Relaxed structures from a DFT study of a free-standing (110) film of 8 cation layers cut from polar orthorhombic (Pca21) Hf0.5Zr0.5O2; polar axis c, Hf and Zr in alternate planes, with 1 × (O added as a peroxide) on each face per 37 Å² cell

They can include metastable forms, forms that only their symmetry keeps from distorting, and reference structures, such as a clean host or a free molecule. Many lattices were held, and may come from another functional. Learned potentials proposed many of the starting structures, and made any amorphous part.

A film (8 Hf, 34 O and 8 Zr atoms), relaxed in r2SCAN+rVV10:
50
Lattice="5.0607 0 0 0 7.2744 0 0 0 29.4" pbc="T T F"
O 1.891 2.322 6.984
O 2.093 0.929 7.228
O 4.984 5.311 8.126
Zr 1.184 3.586 8.367
O 2.367 5.392 8.392
Hf 1.113 7.009 8.524
O 0.174 1.67 8.754
O 2.842 3.2 9.531
Hf 3.741 5.209 9.838
O 2.462 0.033 10.13
Zr 3.862 1.593 10.189
O 0.273 3.887 10.322
O 4.994 6.85 10.302
O 2.923 4.824 11.719
O 0.039 1.734 11.808
Zr 1.291 0.035 12.006
O 2.541 1.961 12.001
Hf 1.26 3.609 12.118
O 0.51 5.527 12.624
O 3.071 7.066 13.118
Hf 3.799 1.737 13.645
Zr 3.785 5.259 13.723
O 0.004 3.388 13.826
O 0.517 0.598 13.96
O 2.53 3.591 13.984
O 3.046 1.237 15.438
O 5.06 5.52 15.414
O 2.534 5.723 15.57
Zr 1.255 3.851 15.675
Hf 1.269 0.099 15.752
O 0.539 2.045 16.278
O 3.043 3.583 16.769
Hf 3.79 5.502 17.278
Zr 3.82 1.799 17.392
O 0.01 7.15 17.398
O 2.568 0.1 17.59
O 0.396 4.291 17.678
O 2.462 2.263 19.095
O 2.811 5.218 19.075
Zr 1.33 0.247 19.208
O 4.991 1.805 19.267
Hf 1.212 3.905 19.559
O 0.318 5.912 19.871
O 2.711 0.166 20.635
Hf 3.643 2.104 20.875
O 4.899 3.718 21.005
Zr 3.717 5.524 21.032
O 2.455 3.803 21.274
O 4.618 0.91 22.175
O 4.417 6.79 22.416

A film (8 Hf, 34 O and 8 Zr atoms), relaxed in r2SCAN+rVV10:
50
Lattice="5.0607 0 0 0 7.2744 0 0 0 29.2" pbc="T T F"
O 1.905 2.288 7.006
O 2.113 0.897 7.26
O 4.992 5.278 8.143
Zr 1.192 3.553 8.385
O 2.374 5.357 8.41
Hf 1.121 6.975 8.546
O 0.181 1.636 8.774
O 2.852 3.166 9.548
Hf 3.748 5.175 9.855
Zr 3.864 1.555 10.206
O 2.467 7.269 10.152
O 0.285 3.857 10.34
O 5 6.817 10.323
O 2.932 4.784 11.737
O 0.04 1.706 11.829
Zr 1.293 0.006 12.032
O 2.546 1.93 12.015
Hf 1.264 3.575 12.136
O 0.522 5.495 12.645
O 3.093 7.038 13.112
Hf 3.807 1.703 13.658
Zr 3.78 5.228 13.727
O 0.005 3.364 13.844
O 0.532 0.572 13.983
O 2.537 3.549 14
O 3.038 1.172 15.449
O 5.05 5.521 15.423
O 2.526 5.699 15.566
Zr 1.247 3.83 15.684
Hf 1.244 0.06 15.803
O 0.528 2.018 16.28
O 3.065 3.552 16.764
Hf 3.788 5.482 17.266
Zr 3.776 1.734 17.359
O 5.029 7.152 17.462
O 0.474 4.333 17.641
O 2.507 0.04 17.653
O 2.494 2.221 19.104
O 2.946 5.098 19.095
O 5.027 1.958 19.156
Zr 1.253 0.285 19.34
Hf 1.246 3.88 19.523
O 0.413 5.811 19.823
O 2.811 0.133 20.628
Hf 3.707 2.084 20.773
O 4.978 3.675 21.035
Zr 3.8 5.469 20.992
O 2.534 3.752 21.272
O 0.144 0.715 21.422
O 4.81 6.811 22.194

A film (8 Hf, 34 O and 8 Zr atoms), relaxed in r2SCAN+rVV10:
50
Lattice="5.0607 0 0 0 7.2744 0 0 0 28.5" pbc="T T F"
O 1.915 2.294 6.979
O 2.121 0.902 7.23
O 5 5.283 8.115
Zr 1.2 3.558 8.357
O 2.382 5.362 8.382
Hf 1.13 6.98 8.517
O 0.189 1.641 8.744
O 2.858 3.172 9.522
Hf 3.756 5.18 9.828
O 2.477 0.001 10.122
Zr 3.874 1.561 10.177
O 0.29 3.861 10.312
O 5.009 6.821 10.294
O 2.937 4.795 11.71
O 0.049 1.709 11.801
Zr 1.302 0.007 12.002
O 2.554 1.935 11.986
Hf 1.273 3.581 12.11
O 0.526 5.498 12.618
O 3.095 7.042 13.089
Hf 3.815 1.71 13.624
Zr 3.788 5.233 13.705
O 0.012 3.369 13.814
O 0.53 0.564 13.952
O 2.544 3.556 13.969
O 3.03 1.185 15.414
O 0.003 5.516 15.411
O 2.546 5.707 15.544
Zr 1.255 3.829 15.666
Hf 1.252 0.058 15.768
O 0.532 2.013 16.229
O 3.079 3.565 16.719
Hf 3.811 5.468 17.25
Zr 3.767 1.747 17.303
O 5.014 7.178 17.411
O 2.51 0.033 17.636
O 0.486 4.282 17.623
O 5.056 2.024 19.1
O 2.528 2.216 19.055
O 2.926 5.088 19.085
Zr 1.189 0.334 19.281
Hf 1.205 3.883 19.577
O 0.372 5.779 19.601
O 2.542 0.134 20.73
Hf 3.752 1.956 20.712
Zr 3.846 5.76 20.819
O 4.649 3.785 20.955
O 4.932 0.389 21.156
O 2.131 3.094 21.506
O 2.144 4.558 21.521

A film (8 Hf, 34 O and 8 Zr atoms), relaxed in r2SCAN+rVV10:
50
Lattice="5.0607 0 0 0 7.2744 0 0 0 29" pbc="T T F"
O 2.277 2.244 7.021
O 2.673 1.068 7.796
O 0.001 5.308 7.946
Zr 1.269 3.587 8.225
O 2.445 5.381 8.178
Hf 1.175 6.974 8.447
O 0.277 1.648 8.585
O 2.947 3.247 9.387
Hf 3.775 5.178 9.689
Zr 3.781 1.495 9.875
O 0.417 3.958 10.121
O 5.024 6.837 10.115
O 2.497 7.096 10.059
O 5.034 1.745 11.569
O 3.003 4.719 11.573
O 2.498 1.905 11.748
Zr 1.244 0.048 11.863
Hf 1.255 3.572 11.95
O 0.538 5.503 12.455
O 3.074 7.041 12.911
Hf 3.774 1.717 13.408
Zr 3.767 5.224 13.521
O 5.05 3.364 13.652
O 0.517 0.613 13.773
O 2.52 3.522 13.789
O 3.047 1.172 15.228
O 5.049 5.538 15.212
O 2.519 5.695 15.349
Zr 1.236 3.835 15.48
Hf 1.244 0.069 15.592
O 0.543 2.019 16.088
O 3.069 3.557 16.544
Zr 3.774 1.737 17.138
Hf 3.785 5.488 17.05
O 5.028 7.155 17.251
O 2.504 0.041 17.432
O 0.472 4.341 17.428
O 5.025 1.964 18.941
O 2.492 2.224 18.886
O 2.946 5.101 18.879
Zr 1.249 0.291 19.125
Hf 1.244 3.883 19.31
O 0.414 5.814 19.61
O 2.809 0.137 20.411
Hf 3.704 2.087 20.555
O 4.975 3.679 20.821
Zr 3.798 5.473 20.776
O 2.531 3.754 21.056
O 0.143 0.719 21.204
O 4.807 6.817 21.979
